First-principles data

DFT (r2SCAN) predicts that Zn$_{4}$Rh$_{5}$Hf in P4/mmm has an energy of formation of -0.6 eV per atom.

DFT (r2SCAN) predicts that Au$_{3}$La$_{2}$Sb in Pmm2 has an energy of formation of -1.0 eV per atom.

r2SCAN+rVV10 predicts that KSbTeSe in P3m1 has an energy of formation of -0.7 eV per atom.

DFT (r2SCAN) predicts that Mg3Ag4Al2 in C2/m has an energy of formation of -0.1 eV per atom.

DFT (r2SCAN) predicts that Zn$_{12}$Au$_{6}$Ba in R$\bar{3}$m has an energy of formation of -0.3 eV per atom.

DFT (r2SCAN) predicts that RuNi$_{6}$W$_{2}$ in C2/m has an energy of formation of 0.0 eV per atom.

DFT (r2SCAN) predicts that Ga$_{5}$Cu$_{2}$Y$_{4}$ in P2/m has an energy of formation of -0.5 eV per atom.

DFT (r2SCAN) gives RhCoSe$_{4}$ in P2$_{1}$/c an energy of formation of -0.4 eV per atom.

DFT (r2SCAN) predicts that Pt$_{2}$HfCaAs$_{2}$ in P6$_{3}$/mmc has an energy of formation of -1.1 eV per atom.

r2SCAN+rVV10 gives Bi$_{3}$Pd$_{2}$Sr$_{2}$ in Cmcm an energy of formation of -0.7 eV per atom.

DFT (r2SCAN) gives KHg2-type Al$_{2}$Sr an energy of formation of -0.3 eV per atom.

DFT (r2SCAN) predicts that Fe3NiPt4 in Pmma has an energy of formation of -0.3 eV per atom.

r2SCAN+rVV10 gives AuCuTe$_{4}$ in P2/c an energy of formation of -0.1 eV per atom.

DFT (r2SCAN) predicts that Sn$_{2}$Mg$_{6}$Ge in Immm has an energy of formation of -0.3 eV per atom.

r2SCAN+rVV10 predicts that SrBi3 in C2/m has an energy of formation of -0.5 eV per atom.

DFT (r2SCAN) gives Rh$_{12}$Zr$_{2}$Si$_{7}$ in P$\bar{3}$ an energy of formation of -1.0 eV per atom.

r2SCAN+rVV10 predicts that AgRb$_{2}$PBr$_{6}$ in Fm$\bar{3}$m has an energy of formation of -1.0 eV per atom.

DFT (r2SCAN) gives PdNa$_{2}$SeS in Cmc2$_{1}$ an energy of formation of -1.0 eV per atom.

DFT (r2SCAN) predicts that Re$_{4}$ThSi$_{2}$ in Pnnm has an energy of formation of -0.5 eV per atom.

r2SCAN+rVV10 gives In$_{2}$ScKBr$_{6}$ in R$\bar{3}$ an energy of formation of -1.5 eV per atom.

DFT (r2SCAN) predicts that CoFe$_{2}$ in P2$_{1}$/m has an energy of formation of -0.1 eV per atom.

DFT (r2SCAN) gives CuCeGe in P6$_{3}$/mmc an energy of formation of -0.7 eV per atom.

DFT (r2SCAN) predicts that Ga$_{4}$Pd$_{2}$MgSr in R$\bar{3}$m has an energy of formation of -0.5 eV per atom.

r2SCAN+rVV10 predicts that Tl6IBr5 in C2/m has an energy of formation of -0.9 eV per atom.

r2SCAN+rVV10 predicts that BaZnBiAs in I4/mmm has an energy of formation of -0.8 eV per atom.

r2SCAN+rVV10 gives CaInSb in Cmcm an energy of formation of -0.8 eV per atom.

r2SCAN+rVV10 gives RaNaSb in P$\bar{6}$2m an energy of formation of -1.0 eV per atom.

DFT (r2SCAN) predicts that VCeAsO in P4/nmm has an energy of formation of -2.1 eV per atom.

DFT (r2SCAN) predicts that K$_{3}$NaS$_{2}$O$_{6}$ in P$\bar{3}$m1 has an energy of formation of -1.9 eV per atom.

DFT (r2SCAN) predicts that PbNp(PO4)2 in R-3, #148 has an energy of formation of -2.6 eV per atom.

DFT (r2SCAN) predicts that CrBaLi$_{3}$N$_{3}$ in R$\bar{3}$ has an energy of formation of -0.8 eV per atom.

r2SCAN+rVV10 gives C$_{5}$HF$_{4}$N in Pnma an energy of formation of -0.7 eV per atom.